Simulation summary

With HSE06, we obtain for the (110) surface of Co2PdAl3 [P4/mmm] (7.9 Å film) a computed band gap of 0.00 eV.

Calculations on the (110) surface of Ti4CN3 [P2/c] (7.6 Å film) with r2SCAN+D3(BJ) (remark: doubtful: it includes the strain energy of another functional's geometry) yield a surface formation energy of 2.79 J/m^2.

With PBEsol, we obtain for ZnHg2Se2Te [P1] an E_f of -0.29 eV per atom.

Calculations on tetragonal AlB2N2P [No. 119] with LAK (remark: doubtful: it includes the strain energy of another functional's geometry) yield an E_f of -0.67 eV per atom.

Calculations on a (11-20)-oriented surface of rhombohedral Ge2HfTiO6 [No. 160] (film thickness 8.4 Å) with PBEsol yield a surface formation energy of 0.79 J/m^2.

Calculations on neutral Al on the Cu site (Al_Cu) (site 1 of 2) in hexagonal MgCu6Al intermetallic [No. 187] (24-atom supercell, elemental reference states) with HSE06 (remark: doubtful: it includes the strain energy of another functional's geometry) yield a defect formation energy of 0.14 eV.

Calculations on a (1 0 0)-oriented surface of tetragonal Tl2ZnSiTe4 [No. 121] (film thickness 4.2 Å) with HSE06 yield a computed band gap of 1.23 eV.

Calculations on Ga replacing Zn (Ga_Zn) in tetragonal MgSc2Zn intermetallic [No. 99] (1-in-8 replacement) with LDA (remark: doubtful: it includes the strain energy of another functional's geometry) yield a substitutional energy of -0.50 eV.